Simulation summary

r2SCAN+rVV10 predicts that the reaction Se-Se + HCl → Se-Cl + H-Se of one molecule with one Se-Se bond in glassy As2Se3 (at one 2.33 Å bond picked as typical, with the attacked Se bonded to 1 Se and 1 As, and the leaving Se to 1 Se and 1 As at an angle of 108° to the bond, before the molecule comes) (remark: a learned potential made the glass) has a net charge on the attacked Se by Bader partitioning of -0.15 e and a Bader charge of the leaving selenium of -0.17 e.